HfMn3Co3Ru in R-3m by DFT-r2SCAN -> density 9.80 g/cm³, energy above competing phases 158 meV/atom, cohesive energy 4.77 eV/atom, states at Fermi level 0.65 per eV per atom
CrFe3As3 in C2/m by r2SCAN+rVV10 -> volume 15 Å³/atom
Cs2PtHg(21-30) in P-3m1 by DFT-r2SCAN -> surface energy 0.2 J/m2
PtZrIrS5 in P2/m by r2SCAN+rVV10 -> net moment 0.0 μB/atom
AcAgO2(01-12) in R-3m by DFT-r2SCAN -> surface energy 0.6 J/m2
Zr3O(110) in Imma by DFT-r2SCAN -> surface energy 1.9 J/m2
YNiHfN3 in C2/m, no spin by DFT-r2SCAN -> density 8.93 g/cm³, cohesive energy 6.27 eV/atom, states at Fermi level 0.138 per eV per atom
CsTaS4 in P21 by DFT-HSE06 -> calculated least direct gap 1.77 eV, density 4.23 g/cm³, energy above competing phases 30 meV/atom
MgCo2Be8Si in P3m1 by DFT-r2SCAN -> volume 9 Å³/atom
La3ZrS5 in Amm2, spin polarization neglected by r2SCAN+rVV10 -> volume 24 Å³/atom
Zn3MoN4 in I-42m by DFT-r2SCAN -> calculated band gap 1.9 eV
V5Mn2Zn3 in P4/mmm, spin polarization neglected by DFT-r2SCAN -> energy of formation -0.1 eV/atom